First-principles data

Calculations on the reaction [C2H5O]* + MoCl5 → Cl* + [C2H5O]MoCl4 at a full inhibitor layer of ethanol (bound by EtOH + OH* → C2H5O* + H2O; 4.5 per nm²) on hydroxylated m-ZrO2(-111), bridging OH coverage 4.5 nm⁻² (1.33 nm² supercell, gas pressure 10 Pa) with transition-state theory on r2SCAN+rVV10 (remark: not checked against measurements; from a constrained structure, not a true saddle; in the adsorbed product the ligand only bridges to the surface; the top may be a constrained point on the way into the layer; with estimated vibrations) yield a log10 of the site-normalised net rate (s⁻¹) at 250 °C, parallel reactions not considered of 3.3, a log10 of the site-normalised net rate (s⁻¹) at 400 °C, parallel reactions not considered of 2.4 and a log10 of the site-normalised net rate (s⁻¹) at 550 °C, parallel reactions not considered of 1.9.
With transition-state theory on optB88-vdW//r2SCAN+rVV10, we obtain for the reaction [C6H6N]* + HfCl4 → Cl* + [C6H6N]HfCl3 at a full inhibitor layer of aniline (bound by aniline + NH2* → C6H6N* + NH3; 3.8 per nm²) on aminated (001) facet of monoclinic HfO2 with bridge sites occupied by NH2 at 3.8 groups/nm² and OH at 3.8 groups/nm² (1.06 nm² supercell, gas pressure 10 Pa) (remark: not checked against measurements; in the adsorbed product the ligand only bridges to the surface; no saddle was found; the products lie above the transition state; the slab has a lower form; with estimated vibrations) a log10 of the site-normalised net rate (s⁻¹) at 150 °C, parallel reactions not considered of -8.4, a log10 of the site-normalised net rate (s⁻¹) at 250 °C, parallel reactions not considered of -5.8 and a log10 of the site-normalised net rate (s⁻¹) at 350 °C, parallel reactions not considered of -4.0.
Calculations on the reaction MoO2Cl2 → MoO2Cl2* (between the inhibitors) at a full inhibitor layer of isopropanol (bound by iPrOH → C3H7O* + ½ H2; 5.0 per nm²), less one molecule per cell, on pristine TiN(100) (1.78 nm² supercell, gas pressure 10 Pa) with transition-state theory on optB88-vdW//r2SCAN+rVV10 (remark: not checked against measurements; a lower path may exist; from a constrained structure, not a true saddle; the top may be a constrained point on the way into the layer; with estimated vibrations) yield a log10 of the site-normalised net rate (s⁻¹) at 250 °C, parallel reactions not considered of 4.2, a log10 of the site-normalised net rate (s⁻¹) at 400 °C, parallel reactions not considered of 4.1 and a log10 of the site-normalised net rate (s⁻¹) at 550 °C, parallel reactions not considered of 4.0.
With transition-state theory on r2SCAN+rVV10, we obtain for the reaction AlCl3 → AlCl3* (between the inhibitors) at a full inhibitor layer of butanethiol (bound by BuSH → C4H9S* + ½ H2; 5.9 per nm²), less one molecule per cell, on Mo(110) (clean surface) (1.54 nm² supercell, gas pressure 10 Pa) (remark: not checked against measurements; from a constrained structure, not a true saddle; the top may be a constrained point on the way into the layer; with estimated vibrations) a log10 of the site-normalised net rate (s⁻¹) at 150 °C, parallel reactions not considered of -0.5, a log10 of the site-normalised net rate (s⁻¹) at 250 °C, parallel reactions not considered of -0.4 and a log10 of the site-normalised net rate (s⁻¹) at 350 °C, parallel reactions not considered of -0.3.
With transition-state theory on rev-vdW-DF2//r2SCAN+rVV10, we obtain for the reaction Hf(NEtMe)4 → Hf(NEtMe)3* + NEtMe* (Hf(NEtMe)4 = tetrakis(ethylmethylamido)hafnium) on Ru(0001), with a full layer of H in fcc hollows (1.01 nm² cell, gas at 10 Pa) (remark: this method missed its lab check on sticking probabilities; a lower path may exist; another reaction may be faster; crowded by its periodic images; the product can fall back, so it assumes a further step that takes 1 s; with estimated vibrations) a log10 of the site-normalised net rate (s⁻¹) at 150 °C, parallel reactions not considered of -11.5, a log10 of the site-normalised net rate (s⁻¹) at 250 °C, parallel reactions not considered of -12.5, a log10 of the site-normalised net rate (s⁻¹) at 350 °C, parallel reactions not considered of -13.1 and a log10 of the site-normalised net rate (s⁻¹) at 450 °C, parallel reactions not considered of -13.5.
With transition-state theory on HSE06-D3(BJ)//r2SCAN+rVV10, we obtain for the reaction Mo(PhEt)(PhEt·H)* + H2 → Mo(PhEt·H)(H2)* + PhEt on a-Al2O3 (7.2 OH/nm²) bearing O-Mo(PhEt)(PhEt·H)* formed by O-H* + Mo(PhEt)2 → O-Mo(PhEt)(PhEt·H)* (2.22 nm² supercell, gas pressure 10 Pa) (remark: not checked against measurements; a lower path may exist; one patch of a glass that a learned potential made; the adsorbed product is no minimum; the slab has a lower form; with estimated vibrations) a log10 of the site-normalised net rate (s⁻¹) at 150 °C, parallel reactions not considered of -16.0, a log10 of the site-normalised net rate (s⁻¹) at 250 °C, parallel reactions not considered of -11.3, a log10 of the site-normalised net rate (s⁻¹) at 350 °C, parallel reactions not considered of -8.2 and a log10 of the site-normalised net rate (s⁻¹) at 450 °C, parallel reactions not considered of -5.9.
Calculations on the reaction [C4H9S]* + Hf(NEtMe)4 → NEtMe* + [C4H9S]Hf(NEtMe)3 (Hf(NEtMe)4 = tetrakis(ethylmethylamido)hafnium) at a full inhibitor layer of butanethiol (bound by BuSH → C4H9S* + ½ H2; 6.1 per nm²), less one molecule per cell, on bare W(110) (1.48 nm² cell, gas at 10 Pa) with transition-state theory on rev-vdW-DF2//r2SCAN+rVV10 (remark: not checked against measurements; from a constrained structure, not a true saddle; the final products' energy is unknown; the reference layer relaxed to a lower form; with estimated vibrations) yield a log10 of the site-normalised net rate (s⁻¹) at 150 °C, parallel reactions not considered of -96.8, a log10 of the site-normalised net rate (s⁻¹) at 250 °C, parallel reactions not considered of -79.7 and a log10 of the site-normalised net rate (s⁻¹) at 350 °C, parallel reactions not considered of -68.0.
Calculations on the reaction O-H* + Mo(PhEt)2 → O-Mo(PhEt)(PhEt·H)* (Mo(PhEt)2 = bis(ethylbenzene)molybdenum) on SiO2 (amorphous, dried, strained exposed Si, 1.4 free OH/nm²) (1.45 nm² supercell, gas pressure 10 Pa) with transition-state theory on HSE06-D3(BJ)//r2SCAN+rVV10 (remark: r2SCAN+rVV10 missed its lab check on sticking probabilities; a lower path may exist; one patch of a glass that a learned potential made; the product can fall back, so it assumes a further step that takes 1 s; the slab has a lower form; with estimated vibrations) yield a log10 of the site-normalised net rate (s⁻¹) at 150 °C, parallel reactions not considered of -9.5, a log10 of the site-normalised net rate (s⁻¹) at 250 °C, parallel reactions not considered of -10.1, a log10 of the site-normalised net rate (s⁻¹) at 350 °C, parallel reactions not considered of -10.7 and a log10 of the site-normalised net rate (s⁻¹) at 450 °C, parallel reactions not considered of -11.2.
Calculations on the reaction [C6H6N]* + Ru(acac)2(CO)2 → acac* + [C6H6N]Ru(acac)(CO)2 (Ru(acac)2(CO)2 = bis(acetylacetonato)dicarbonylruthenium) at a full inhibitor layer of aniline (bound by aniline → C6H6N* + ½ H2; 5.4 per nm²), less one molecule per cell, on Cu(111) (clean surface) (1.48 nm² supercell, gas pressure 10 Pa) with transition-state theory on r2SCAN+rVV10 (remark: not checked against measurements; a surface atom is drawn up, over an unknown barrier; an inhibitor lifts off the surface, over an unknown barrier; from a constrained structure, not a true saddle; the final products' energy is unknown; with estimated vibrations) yield a log10 of the site-normalised net rate (s⁻¹) at 150 °C, parallel reactions not considered of -33.5, a log10 of the site-normalised net rate (s⁻¹) at 250 °C, parallel reactions not considered of -27.5 and a log10 of the site-normalised net rate (s⁻¹) at 350 °C, parallel reactions not considered of -23.4.
Calculations on the reaction O-H* + Ru(EtCp)2 → O-Ru(EtCp)* + EtCpH (Ru(EtCp)2 = bis(ethylcyclopentadienyl)ruthenium) at a full inhibitor layer of acetic acid (bound by AcOH + OH* → C2H3O2* + H2O; 3.8 per nm²), less one molecule per cell, on disordered RuO2 on Ru(0001) with an OH density of 3.8 nm⁻² (ruthenium native-oxide model) (1.57 nm² supercell, gas pressure 10 Pa) with transition-state theory on rev-vdW-DF2//r2SCAN+rVV10 (remark: not checked against measurements; its electronic state is in doubt; one patch of a glass that a learned potential made; the reference layer relaxed to a lower form; with estimated vibrations) yield a log10 of the site-normalised net rate (s⁻¹) at 150 °C, parallel reactions not considered of -17.6, a log10 of the site-normalised net rate (s⁻¹) at 250 °C, parallel reactions not considered of -14.5 and a log10 of the site-normalised net rate (s⁻¹) at 350 °C, parallel reactions not considered of -12.5.
With transition-state theory on r2SCAN+rVV10, we obtain for the reaction [C6H6N]* + Ru(EtCp)2 → EtCp* + [C6H6N]Ru(EtCp) (Ru(EtCp)2 = bis(ethylcyclopentadienyl)ruthenium) at a full inhibitor layer of aniline (bound by aniline + OH* → C6H6N* + H2O; 3.3 per nm²) on (0001)-oriented hexagonal La2O3 with a hydroxyl-terminated surface carrying 10.0 OH sites per nm² (1.20 nm² supercell, gas pressure 10 Pa) (remark: not checked against measurements; from a constrained structure, not a true saddle; the final products' energy is unknown; the slab has a lower form; the surface has many forms, and lower ones may exist; with estimated vibrations) a log10 of the site-normalised net rate (s⁻¹) at 150 °C, parallel reactions not considered of -59.6, a log10 of the site-normalised net rate (s⁻¹) at 250 °C, parallel reactions not considered of -48.5 and a log10 of the site-normalised net rate (s⁻¹) at 350 °C, parallel reactions not considered of -41.0.
With transition-state theory on r2SCAN+rVV10, we obtain for the reaction [C4H9S]* + CoCp(CO)2 → [C4H9S]Co(C5H5)(CO)* + CO (CoCp(CO)2 = dicarbonyl(cyclopentadienyl)cobalt) at a full inhibitor layer of butanethiol (bound by BuSH → C4H9S* + ½ H2; 6.1 per nm²) on Co(0001) (clean surface) (1.47 nm² supercell, gas pressure 10 Pa) (remark: not checked against measurements; from a constrained structure, not a true saddle; the final products' energy is unknown; with estimated vibrations) a log10 of the site-normalised net rate (s⁻¹) at 150 °C, parallel reactions not considered of -50.5, a log10 of the site-normalised net rate (s⁻¹) at 250 °C, parallel reactions not considered of -41.2 and a log10 of the site-normalised net rate (s⁻¹) at 350 °C, parallel reactions not considered of -34.8.
Calculations on the reaction MoH2(C5H5)* + H2 → MoH3(C5H5)* + H* (with that H on an atom that held the fragment) on amorphous Si3N4 with 4.3 NH2 and 4.3 NH per nm², carrying the product of N-H* + MoCp2H2 → N-MoH2(C5H5)* + CpH (1.16 nm² supercell, gas pressure 10 Pa) with transition-state theory on ωB97M-V//r2SCAN+rVV10 (remark: not checked against measurements; includes a rearrangement of the surface; its edge-sharing tetrahedra may be unusually reactive; one patch of a glass that a learned potential made; the product can fall back, so it assumes a further step that takes 1 s; the slab has a lower form) yield a log10 of the site-normalised net rate (s⁻¹) at 150 °C, parallel reactions not considered of -10.6, a log10 of the site-normalised net rate (s⁻¹) at 250 °C, parallel reactions not considered of -10.6, a log10 of the site-normalised net rate (s⁻¹) at 350 °C, parallel reactions not considered of -10.7 and a log10 of the site-normalised net rate (s⁻¹) at 450 °C, parallel reactions not considered of -10.7.
With transition-state theory on optB88-vdW//r2SCAN+rVV10, we obtain for the reaction MoOCl3* + H2 → MoHCl3(OH)* on amorphous Ta2O5 with 4.7 OH nm⁻² after the reaction O-H* + MoOCl4 → O-MoOCl3* + HCl (1.27 nm² supercell, gas pressure 10 Pa) (remark: not checked against measurements; one patch of a glass that a learned potential made; the precursor's own reaction is doubtful; the product can fall back, so it assumes a further step that takes 1 s; the slab has a lower form; with estimated vibrations) a log10 of the site-normalised net rate (s⁻¹) at 150 °C, parallel reactions not considered of -21.1, a log10 of the site-normalised net rate (s⁻¹) at 250 °C, parallel reactions not considered of -19.2, a log10 of the site-normalised net rate (s⁻¹) at 350 °C, parallel reactions not considered of -18.0 and a log10 of the site-normalised net rate (s⁻¹) at 450 °C, parallel reactions not considered of -17.1.
With transition-state theory on HSE06-D3(BJ)//r2SCAN+rVV10, we obtain for the reaction Ru(EtCp)2 → C14H17Ru* + H* (by C-H scission; Ru(EtCp)2 = bis(ethylcyclopentadienyl)ruthenium) at a full inhibitor layer of 3-hexyne (bound by hexyne + H* → C6H11*; 2.7 per nm²) on amorphous MoO3 with 4.1 × 10¹⁴ OH/cm² (model of Mo native oxide) (1.46 nm² supercell, gas pressure 10 Pa) (remark: not checked against measurements; a higher saddle may lie on the way; no saddle was found; one patch of a glass that a learned potential made; the product can fall back, so it assumes a further step that takes 1 s; the products lie above the transition state; with estimated vibrations) a log10 of the site-normalised net rate (s⁻¹) at 150 °C, parallel reactions not considered of -10.6, a log10 of the site-normalised net rate (s⁻¹) at 250 °C, parallel reactions not considered of -11.2 and a log10 of the site-normalised net rate (s⁻¹) at 350 °C, parallel reactions not considered of -11.7.
Calculations on the reaction Hf(NMe2)4 → C8H23HfN4* + H* (by C-H scission; Hf(NMe2)4 = tetrakis(dimethylamido)hafnium) at a full inhibitor layer of pyridine (bound by pyridine → C5H4N* + ½ H2; 4.2 per nm²), less one molecule per cell, on bare Pt(111) (1.67 nm² cell, gas at 10 Pa) with transition-state theory on optB88-vdW//r2SCAN+rVV10 (remark: not checked against measurements; assumes that the H is carried off; with estimated vibrations) yield a log10 of the site-normalised net rate (s⁻¹) at 150 °C, parallel reactions not considered of -5.9, a log10 of the site-normalised net rate (s⁻¹) at 250 °C, parallel reactions not considered of -6.0 and a log10 of the site-normalised net rate (s⁻¹) at 350 °C, parallel reactions not considered of -5.9.